## Hg3 Mo8 Se16 (R3m)
MPB, on r²SCAN+rVV10 with the gap of HSE06 results
minimum pitch between two waveguides at 1550 nm: 858 nm